r2SCAN+rVV10 predicts that a single Ag adatom on single-layer WS2 with its in-plane lattice constant expanded by 3% in both directions (remark: this method missed its lab check on barriers) has a ΔE_hop, easy direction of 0.064 eV.

HSE06 at r2SCAN's lattice gives the F_C-v_Si associate in 4H-SiC [#186] (4H polytype, charge 0, C1 but nearly Cs symmetry, atom: the defect's F, with 3 Si as neighbours) a largest wavenumber from the one-atom partial Hessian (rest of the lattice frozen) of 303 cm-1.

DFT-r2SCAN gives sigma-5 (310)[001] symmetric tilt grain boundary in fcc Rh with Cr impurity (one solute atom per 0.91 nm²) (remark: not checked against measurements) a solute energy at the most stable free-surface site on either side of the fracture, relative to substitutional solution in bulk Rh (negative = segregates) of -0.26 eV.

optB88-vdW//rev-vdW-DF2 predicts that CH3* on Al/Co-terminated CoAl(110) with 7.7 CH3/nm² preadsorbed (0.91 nm² cell) (remark: the same calculation in rev-vdW-DF2 missed its lab check on clean surfaces; the program warned about an electronic state) has a ΔE_ads (negative for stable adsorption) of -1.28 eV and an adsorption energy relative to that on the clean surface (positive = destabilized) of 0.89 eV.

optB88-vdW on rev-vdW-DF2 geometries gives an ordered monolayer of the thiol C10H5F17S (R-SH → RS* + ½ H2, R = 1H,1H,2H,2H-perfluorodecyl) on bare ZrN(100) (2.73 molecules per nm², 2 per cell) (remark: not checked against measurements) an energy change per molecule on reaction of the gas with the uncoated surface (negative if energy is released) of -3.16 eV.

DFT-r2SCAN predicts that an O vacancy with added H near the interface of SiO2 on the polar faces of GaN (1.4 Å into the amorphous SiO2 from interface 2, the N face, (000-1), of GaN against SiO2) (remark: one site in one model; includes a wider rearrangement of the stack; the passivant doesn't stay bonded at the defect; a nearby site is lower; a lower state of another sort isn't counted; not checked against measurements) has a H binding energy at fixed charge state q = +2 (free-atom reference, positive = bound) of 1.14 eV, an Eb vs. free H atom (EF = EV of GaN, positive when bound) of 3.15 eV and an E_bind(H) (isolated-atom reference, exothermic positive, EF at midgap of GaN) of 1.97 eV.

r2SCAN + T-matrix gives Sn on Al's site in alpha-Al2O3 [R-3c] (charge -1) (remark: not checked against measurements; the defect's scattering is probably a little low; a charged defect's resonance can depend on the cell's size) a first (lowest) phonon-scattering resonance frequency, from phase shifts, whether sharp or broad of 3.6 THz.

DFT-r2SCAN gives the Si_As-H_i associate in c-BAs (in its lowest form at each charge) (remark: the pair may not be bound; not checked against measurements) an Ω_rel for q = -2 with EF at the valence-band maximum of 4.8 Å³, a relaxation volume (charge state -2, electron reservoir at the CBM) of 7.0 Å³, a biaxial strain coefficient of the defect formation energy ((001) plane, tensile positive), lowest value over all orientations, charge state -2, Fermi energy at the valence-band edge of -66 meV/%, a biaxial strain coefficient of the defect formation energy ((001) plane, tensile positive), highest value over all orientations, charge state -2, Fermi energy at the valence-band edge of -64 meV/%, a dE_f/dε for uniaxial stress ∥ [110] (ε > 0 in tension, q = -2, EF = E_VBM, min. over orientations) of -55 meV/% and a maximum strain derivative of the defect formation energy over orientations, uniaxial tension along [110], charge state -2, Fermi level at the VBM of -8 meV/%.

r2SCAN+rVV10 gives an N atom (in NH2; bonded to 2 H, and to 2 Cu of the surface) of the adsorbed product of the step NH3 → NH2* + H* (NH3 dissociates at a bond to H) on bare Cu(111) (coverage 1.14 per nm²) (remark: the product may have lower forms) a d(N–H) of 1.02 Å, a N–Cu(surf) bond length of 1.96 Å and a z − z(top heavy atom of the adsorbate-free surface) of 1.6 Å.

PBEsol on HSE06 geometries gives the O_N-Zr_Al associate in 2H-AlN (charge 0, spin 1, about Cs symmetry, nucleus: Al with 3 N at 1.88 to 1.93 Å and 1 O at 1.97 Å, 2.76 Å from the atom with the most spin) (remark: the ground state is unsure; the isotropic part lacks core polarization) an isotropic ²⁷Al HFCC of 32.9 MHz and an axial part b of the aluminum-27 hyperfine interaction (A∥ = A_iso + 2b) of 4.54 MHz.

rev-vdW-DF2//r2SCAN+rVV10 gives the reaction Sc(NH3)* + 3 F* → Sc vacancy + ScF3(NH3)(g) at a top Sc atom (originally bonded to 6 F) on six-coordinated surface site of ScF3(100) (1.62 nm² cell) (remark: not checked against measurements; a state may be metastable; includes a rearrangement of the surface; the vacancy's form may be peculiar to r2SCAN+rVV10) a desorption energy (E_des) of the etch product of 4.12 eV.

DFT-r2SCAN predicts that an ordered alloy with As on 1 of 16 Ru sites in Ru [#194] (neutral Ru15As cell of symmetry P-6m2) (remark: good to about 1 Å³) has a solute-induced change in volume ΔV per atom of arsenic, referenced to the pure matrix of 1.2 Å³.

r2SCAN-D4/SMD//B3LYP-D4 with 12 explicit outer waters gives the reaction [VO(H2O)5]²⁺ + C2H3O2⁻ ⇌ [VO(C2H3O2)(H2O)4]⁺ + H2O in aqueous solution (ligand, in any protonation state: acetate) (remark: the same calculation in ωB97M-V/SMD missed its lab check; the method's mean absolute error on like measurements is 2.9 log units; a structure keeps a stray imaginary mode) a log10 of the stability constant at 25 °C of 5.5.

r2SCAN+rVV10 predicts that Y/Mo co-doped tetragonal HfO2 (P42/nmc) with 12.5% Y and 6.25% Mo on the cation sites (stress-free, one quasi-random Hf26Y4Mo2O64 cell) (remark: not checked against measurements; the tetragonal cell is distorted, and is tetragonal only on average) has a Hill average of the bulk modulus, KH of 216 GPa and a Hill-averaged shear modulus of 77 GPa.

PBEsol on HSE06 geometries predicts that In_P in zinc-blende InP (charge +2, spin 1, about C3v symmetry, nucleus: P with 4 In at 2.54 to 2.59 Å, 3.99 Å from the atom with the most spin, mean of 3 alike) (remark: the ground state is unsure; the isotropic part lacks core polarization; in a test radical the isotropic part was over 25% off the all-electron value) has an A_iso(³¹P) of 24.0 MHz and a dipolar ³¹P hyperfine coupling T (A∥ = A_iso + 2T) of 7.77 MHz.

harmonic transition-state theory on r2SCAN+rVV10//rev-vdW-DF2 gives the reaction WF6* + Al* → WF5* + AlF* on W(110) (remark: the same calculation in rev-vdW-DF2 missed its lab check on barriers; an adsorbed state has a lower form, perhaps behind a barrier; the saddle is only one stage's, and another may be higher; DFT didn't follow the whole path) a log₁₀(k1/s⁻¹), forward step, per site with θ = 1 for each adsorbed reactant, T = 200 °C of 8.4, a log₁₀(k1/s⁻¹), forward step, per site with θ = 1 for each adsorbed reactant, T = 300 °C of 9.2 and a log₁₀(k1/s⁻¹), forward step, per site with θ = 1 for each adsorbed reactant, T = 400 °C of 9.7.